formula; space group; system; method; result
tetragonal ZrTiSi; #139; -; the learned potential PET-MAD, at its own relaxed structure and not DFT's; "volume, as a learned potential alone relaxes it 17.75 Å³ per atom; formation energy, as a learned potential alone relaxes it -0.816 eV per atom; energy above rivals, as a learned potential alone relaxes it 19 meV per atom"
orthorhombic barium tantalum oxynitride; #51; NSP calculation; GGA-PBE; formation energy -2.36 eV per atom
rhombohedral Rb₆I₃Cl; #167; -; r²SCAN+rVV10; volume 49.4 Å³ per atom
Li3H(NH2)2; C2; -; HSE; formation energy -0.47 eV per atom
tetragonal BaCdSbF; #129; -; r²SCAN+rVV10; formation energy -2.05 eV per atom
trigonal Pt₃Ga₅Sn; #156; -; r²SCAN; top edge of the filled d states -2.36 eV
hexagonal Na₂CdGe; #194; -; r²SCAN; volume 23.7 Å³ per atom
tetragonal ZrZnAl₂; #123; -; r²SCAN; formation energy -0.52 eV per atom
orthorhombic FeRh₂BO₆; #62; -; r²SCAN+U; "largest atomic moment 3.80 μB; magnetisation 0.00 T; lead of parallel spins over the best other order -7 meV per magnetic atom"
trigonal AgV₃S₆; #157; -; GGA-PBEsol; formation energy -0.82 eV per atom
hexagonal OsIrB₂; #187; -; r²SCAN; volume 10.5 Å³ per atom
tetragonal RbBeVS₄; #82; -; r²SCAN; volume 24.7 Å³ per atom
LiBiO2; Ibam; -; r²SCAN+rVV10; calculated band gap 2.62 eV
tetragonal CsFeSbAs; #139; -; r²SCAN+rVV10; formation energy -0.33 eV per atom
cubic ruthenium diarsenide; #225; -; r²SCAN; formation energy -0.09 eV per atom
monoclinic FePdF₅; #15; -; r²SCAN+U; volume 13.4 Å³ per atom